CaFeV(P2O7)2 [P1]; r2SCAN+U; Bader volume averaged over Ca sites 12.8 Å3; Bader volume averaged over Fe sites 7.5 Å3; Bader volume averaged over V sites 8.0 Å3; Bader volume averaged over P sites 2.8 Å3; Bader volume averaged over O sites 16.1 Å3
PuReB4 [Pbam]; r2SCAN; Bader volume averaged over Pu sites 16.5 Å3; Bader volume averaged over Re sites 14.1 Å3; Bader volume averaged over B sites 8.0 Å3
SrMnAl11 [C2/m]; r2SCAN; Bader volume averaged over Sr sites 18.1 Å3; Bader volume averaged over Mn sites 18.7 Å3; Bader volume averaged over Al sites 17.3 Å3
Mn2Pd9Cu [P4/mmm]; r2SCAN; Bader volume averaged over Mn sites 10.7 Å3; Bader volume averaged over Pd sites 15.8 Å3; Bader volume averaged over Cu sites 11.3 Å3